DFT results

Ge1 Mg1 Mn1 [P4/nmm]
functional: DFT-PBEsol
magnetization M: 0.64 μB per atom